rev-vdW-DF2 run on unmodified aluminum (111), ordered monolayer of the amine C6H7N (R-NH2 → RNH2*, R = phenyl), molecules packed at 4.15 per nm², 2 to a cell (remark: not checked against measurements) finished: Φ_bare = 4.23 eV
r2SCAN+rVV10 on rev-vdW-DF2 geometries run on clean tetragonal W2N(001) with the β-Mo2N structure, ordered monolayer of the thiol C4H10S (R-SH → RS* + ½ H2, R = butyl), molecules packed at 3.64 per nm², 2 to a cell (remark: not checked against measurements) finished: Φ_bare = 3.92 eV
optB88-vdW on rev-vdW-DF2 geometries run on uncoated RuAl(110) substrate, ordered monolayer of the alkyne C14H26 (R-C≡CH → RCC* + ½ H2, R = dodecyl), molecules packed at 3.19 per nm², 2 to a cell (remark: not checked against measurements; r2SCAN+rVV10's magnetism here may be an artefact; noisy by about 0.05 eV) finished: Φ_bare = 4.92 eV
optB88-vdW on rev-vdW-DF2 geometries run on bare RuO2(110), ordered monolayer of the carboxylic acid C19H38O2 (R-COOH → RCOO* + H*, R = octadecyl, H* on a surface anion), 3.4 molecules per nm², 2 per cell (remark: not checked against measurements; r2SCAN+rVV10's magnetism here may be an artefact; noisy by about 0.05 eV) finished: Φ_bare = 5.76 eV
rev-vdW-DF2 run on unmodified iridium (111), ordered monolayer of the thiol C11H25NS (R-SH → RS* + ½ H2, R = 11-aminoundecyl), molecules packed at 4.49 per nm², 2 to a cell (remark: not checked against measurements) finished: Φ_bare = 5.78 eV
optB88-vdW on rev-vdW-DF2 geometries run on unmodified nickel (111), ordered monolayer of the carboxylic acid C9H18O2 (R-COOH → RCOO* + ½ H2, R = octyl), molecules packed at 4.81 per nm², 1 to a cell (remark: not checked against measurements; noisy by about 0.05 eV) finished: Φ_bare = 5.38 eV
optB88-vdW on rev-vdW-DF2 geometries run on uncoated NiAl(110) substrate, ordered monolayer of the phosphonic acid C2H7O3P (R-PO(OH)2 → RPO3H* + ½ H2, R = ethyl), molecules packed at 4.33 per nm², 1 to a cell (remark: not checked against measurements; noisy by about 0.05 eV) finished: Φ_bare = 4.91 eV
optB88-vdW on rev-vdW-DF2 geometries run on unmodified tantalum (110), ordered monolayer of the phosphonic acid C6H2F5O3P (R-PO(OH)2 → RPO3H* + ½ H2, R = pentafluorophenyl), molecules packed at 4.35 per nm², 2 to a cell (remark: not checked against measurements; noisy by about 0.05 eV) finished: Φ_bare = 4.99 eV